Simulation summary

Cs2U2O5F2 [No. 12] was studied in r2SCAN+U, where its magnetic moment per atom equals 0.00 μB/atom.
Within r²SCAN, VMnPd6 [No. 123] is found to have a magnetic moment per atom of 0.00 μB/atom.
Within r²SCAN, La2PdRhO6 [C2/m] is found to have a magnetic moment per atom of 0.00 μB/atom.
Zr2V3Ru [No. 194] was studied in r²SCAN, where its magnetic moment per atom equals 0.00 μB/atom.
Within r²SCAN, PdPt2Cu [No. 74] is found to have a magnetic moment per atom of 0.00 μB/atom.
CdCr2SeS3 [No. 44] was studied in r²SCAN, where its magnetic moment per atom equals 0.86 μB/atom.
Within r²SCAN, La4NiSn3 [Pmm2] is found to have a magnetic moment per atom of 0.00 μB/atom.
Within r²SCAN, Mn4Co5Zn [No. 123] is found to have a magnetic moment per atom of 0.00 μB/atom.